Computed values

optB88-vdW//rev-vdW-DF2 run on the reaction RuO* → Ru* + O* on Ru(0001) (remark: this method puts whole depositions too far uphill) finished: energy change of the surface reaction, each species adsorbed on its own = -0.51 eV
RPBE//rev-vdW-DF2 run on loss of one O atom from adsorbed CH₃C(CH)NC(CH₃)(O)O to the Cu(111) surface, leaving CH₃C(CH)NC(CH₃)O* and O* (remark: not checked against measurements) finished: energy change of the surface reaction, each species adsorbed on its own = -0.90 eV